Simulation summary

Q: What does r2SCAN meta-GGA give for NbBaO<sub>3</sub> (space group Cmmm, #65) (lattice parameters set to SrNbO<sub>3</sub> values)?
A: The DOS within ~0.4 eV of E<sub>F</sub> is 0.235 states/eV per atom.

Q: What does TASK give for TaSbO (space group P21/c)?
A: The DOS within ~0.4 eV of E<sub>F</sub> is 0.278 states/eV per atom.

Q: What does rev-vdW-DF2 give for Cd<sub>2</sub>ZnNi<sub>2</sub>Pd (space group I4mm, #107)?
A: The DOS within ~0.4 eV of E<sub>F</sub> is 0.413 states/eV per atom.

Q: What does MS-PBEl give for Al<sub>2</sub>RhRu<sub>2</sub>Ti (space group P2/m, #10)?
A: The DOS within ~0.4 eV of E<sub>F</sub> is 0.414 states/eV per atom.

Task: estimate the r2SCAN meta-GGA result for Cd<sub>3</sub>ScLuLa (space group I4/mmm, #139).
Answer: DOS within ~0.4 eV of E<sub>F</sub> 0.865 states/eV per atom

Task: estimate the r2SCAN meta-GGA result for SnCu<sub>2</sub>GeAs<sub>4</sub> (space group I-4, #82).
Answer: DOS within ~0.4 eV of E<sub>F</sub> 0.431 states/eV per atom, highest zone-center phonon frequency of the computed cell 249.3 1/cm and excess enthalpy over a mechanical mixture of I-42d CuGeAs<sub>2</sub> and I-42d CuSnAs<sub>2</sub> 3.129 meV atom⁻¹

Q: What does r2SCAN meta-GGA give for SnAl<sub>2</sub>Pt<sub>9</sub> (space group P-3m1, #164)?
A: The DOS within ~0.4 eV of E<sub>F</sub> is 0.516 states/eV per atom, the Voigt–Reuss–Hill shear modulus is 91.71 GPa, the Young's modulus E in the Hill approximation is 244.0 GPa, the stiffness matrix element C11 is 369.1 GPa, the stiffness matrix element C12 is 179.4 GPa and the stiffness matrix element C13 is 171.1 GPa.

Q: What does AM05 give for ZnPt<sub>2</sub>La<sub>2</sub> (space group C2/m, #12)?
A: The DOS within ~0.4 eV of E<sub>F</sub> is 0.684 states/eV per atom.

Q: What does optB88-vdW give for TaGa2Co (space group F222)?
A: The DOS within ~0.4 eV of E<sub>F</sub> is 0.709 states/eV per atom.

Q: What does DFT (PBEsol) give for Al<sub>6</sub>Pt<sub>4</sub>RhIr (space group I4/mmm, #139)?
A: The DOS within ~0.4 eV of E<sub>F</sub> is 0.312 states/eV per atom, the Voigt–Reuss–Hill shear modulus is 61.35 GPa, the Young's modulus E in the Hill approximation is 166.1 GPa, the stiffness matrix element C11 is 290.3 GPa, the stiffness matrix element C12 is 129.7 GPa and the stiffness matrix element C13 is 171.8 GPa.

Task: estimate the AM05 result for Fe<sub>5</sub>Ti (space group Cmmm, #65) (remark: doubtful).
Answer: DOS within ~0.4 eV of E<sub>F</sub> 0.783 states/eV per atom, spin polarization near the Fermi level -9.22 % and maximum site-projected spin moment 2.234 μ_B

Task: estimate the OFR2 result for AlB2-type HfB<sub>2</sub> (space group P6/mmm, #191).
Answer: DOS within ~0.4 eV of E<sub>F</sub> 0.094 states/eV per atom

Q: What does DFT (PBEsol) give for Pd<sub>4</sub>Te (space group P-42<sub>1</sub>c, #114)?
A: The DOS within ~0.4 eV of E<sub>F</sub> is 0.456 states/eV per atom, the Voigt–Reuss–Hill shear modulus is 30.90 GPa, the Young's modulus E in the Hill approximation is 86.98 GPa, the stiffness matrix element C11 is 199.3 GPa, the stiffness matrix element C12 is 130.3 GPa and the stiffness matrix element C13 is 147.1 GPa.

Task: estimate the mBEEF result for Rh<sub>2</sub>TiHf<sub>3</sub> (space group P4mm, #99).
Answer: DOS within ~0.4 eV of E<sub>F</sub> 0.691 states/eV per atom

Q: What does DFT (PBEsol) give for ZnV2O4 (space group Fd-3m) (remark: not the ground state)?
A: The DOS within ~0.4 eV of E<sub>F</sub> is 0.652 states/eV per atom, the spin polarization near the Fermi level is 72.02 % and the maximum site-projected spin moment is 1.512 μ_B.
As measured, ZnV2O4 (Fd-3m) has an ordered moment of 0.8 μB (for V).

Q: What does HSE06 hybrid DFT give for AlB2-type CaSi<sub>2</sub> (space group P6/mmm, #191)?
A: The DOS within ~0.4 eV of E<sub>F</sub> is 0.421 states/eV per atom.

Task: estimate the DFT-LDA result for Y4Cu3AgSn2 (space group Cm).
Answer: DOS within ~0.4 eV of E<sub>F</sub> 0.670 states/eV per atom

Task: estimate the N12 result for Al<sub>6</sub>Cu<sub>2</sub>RhPt<sub>3</sub> (space group I4mm, #107) ((001) biaxial strain, ε = +2%).
Answer: DOS within ~0.4 eV of E<sub>F</sub> 0.366 states/eV per atom and average in-plane stress (tensile positive) 3.585 GPa

Task: estimate the GAM result for TiHfP (space group P4/nmm, #129).
Answer: DOS within ~0.4 eV of E<sub>F</sub> 0.524 states/eV per atom

Q: What does r²SCAN+D3(BJ) give for CuAuCaSi<sub>2</sub> (space group F222, #22)?
A: The DOS within ~0.4 eV of E<sub>F</sub> is 0.294 states/eV per atom.

Task: estimate the BEEF-vdW result for Nb<sub>2</sub>Mg<sub>2</sub>IBr<sub>7</sub> (space group Cm, #8).
Answer: DOS within ~0.4 eV of E<sub>F</sub> 0.453 states/eV per atom

Q: What does DFT (PBEsol) give for SnCa<sub>8</sub>GeP<sub>2</sub> (space group I4/mmm, #139)?
A: The DOS within ~0.4 eV of E<sub>F</sub> is 0.395 states/eV per atom.

Q: What does DFT (PBEsol) give for Pb<sub>2</sub>Zn<sub>3</sub>SiP<sub>6</sub> (space group C2, #5)?
A: The DOS within ~0.4 eV of E<sub>F</sub> is 0.084 states/eV per atom.

Task: estimate the r2SCAN meta-GGA result for In<sub>4</sub>Ca<sub>2</sub>SiGe<sub>3</sub> (space group Cm, #8).
Answer: DOS within ~0.4 eV of E<sub>F</sub> 0.122 states/eV per atom, highest zone-center phonon frequency of the computed cell 287.1 1/cm and excess enthalpy over a mechanical mixture of P-3m1 CaIn<sub>2</sub>Ge<sub>2</sub> and P-3m1 CaIn<sub>2</sub>Si<sub>2</sub> 0.317 meV atom⁻¹